With r2SCAN+rVV10, we obtain for Mo1 S2 Se4 W2 (P3m1) a density-of-states mass of conduction electrons of 1.1 m0, an effective DOS Nc (T = 300 K) of 3e+19 cm^-3, a splitting between the lowest and second-lowest conduction bands of 0.61 eV, a mh* of 1.1 m0, a valence-band density-of-states effective mass of 1.0 m0 and a NV (300 K) of 2.5e+19 cm^-3.
Calculations on LaZn3As3 (R-3) with r²SCAN yield an EFG Vzz (La) of -0.83 ×10²¹ V/m², an EFG asymmetry (La) of 0.00, a La NQCC (absolute value) of 4.14 MHz, a highest zero-field quadrupole resonance frequency of the La nuclei of 0.887 MHz, an EFG Vzz (Zn) of 1.16 ×10²¹ V/m² and an EFG asymmetry (Zn) of 0.75.
Calculations on Cr1 Mn1 Sb2 (P-3m1) with r²SCAN yield an imaginary dielectric function ε2 (interband only) at 0.5 eV of 27, an imaginary dielectric function ε2 (interband only) at 0.75 eV of 21, an imaginary dielectric function ε2 (interband only) at 1 eV of 23, an imaginary dielectric function ε2 (interband only) at 1.25 eV of 21, an imaginary dielectric function ε2 (interband only) at 1.5 eV of 17 and an imaginary dielectric function ε2 (interband only) at 2 eV of 14.
Calculations on As1 O10 V3 (P-4m2) with r2SCAN+rVV10 yield a Pugh ratio (K/G) of 1.69, a speed of sound (longitudinal) of 5.71 km/s, a vt of 3.29 km/s, a mean sound velocity vm of 3.65 km/s, a Debye temp. of 471 K and a minimum lattice thermal conductivity of 1.3 W/m-K.
Calculations on Rb3La3NpSe8 (R-3m) with r2SCAN+rVV10 yield a calculated direct gap Eg^dir of 1.50 eV and a calculated energy gap including spin-orbit interaction of 1.24 eV.
With r²SCAN, we obtain for C3 Ta1 V5 (C2/m) a volume per atom of 11.6 A^3/atom.
With r²SCAN, we obtain for Fe1 Nb4 Ta5 (P4/mmm) an E_form of 0.01 eV per atom.
Calculations on F6 Na2 Pu1 Rb1 (R3) with HSE06 yield a calculated direct gap Eg^dir of 3.77 eV.